We ran r2SCAN on Y5RuIr4 (P4/mmm) and found that its V/N is 19.9 A^3/atom. When the 193Ir Mössbauer spectrum of Mg6Ir11B5 (Pmm2) is calculated with r2SCAN, the average Mössbauer isomer shift (IS) referenced to iridium metal is -0.16 mm/s. We ran r²SCAN+rVV10 shifted to the HSE06 gap on Sr2PbTe3 (Immm) and found that its theoretical energy difference ΔE (absorption onset minus band gap) is 0.00 eV, its photon energy at which the direct absorption coefficient reaches 10 μm⁻¹ is 2.24 eV, its α_direct at λ = 589 nm is 0.00 per μm and its theoretical maximum power conversion efficiency of a 0.5 μm thick solar cell from direct absorption is 18.4 %. When Ba2AgZnSn2 (P-6m2) is calculated with r2SCAN, the shortest Ag–Sn distance is 2.73 Å, the shortest Zn–Sn distance is 2.73 Å and the shortest Ba–Ag distance is 3.69 Å. We ran HSE06 on Cs2Rb2ZnAs2 (R-3m) and found that its theoretical smallest direct gap is 1.50 eV and its theoretical E_g (with SOC) is 1.26 eV. We ran r2SCAN on La3PtGa3 (C2/m) and found that its stiffness matrix element C44 is 28.1 GPa, its stiffness matrix element C55 is 15.3 GPa, its stiffness matrix element C66 is 12.7 GPa, its stiffness matrix element C15 is -3.5 GPa, its stiffness matrix element C25 is 6.2 GPa and its stiffness matrix element C35 is 3.4 GPa. We ran r2SCAN on BaRu4Ge4 (I4/m) and found that its ε_2 at 0.5 eV excluding the intraband (Drude) term is 34, its ε_2 at 0.75 eV excluding the intraband (Drude) term is 40, its ε_2 at 1 eV excluding the intraband (Drude) term is 34, its ε_2 at 1.25 eV excluding the intraband (Drude) term is 19, its ε_2 at 1.5 eV excluding the intraband (Drude) term is 20 and its ε_2 at 2 eV excluding the intraband (Drude) term is 18. When CuScTe2 (C2/m) is calculated with r²SCAN+rVV10, the splitting of the top two valence bands is 0.02 eV.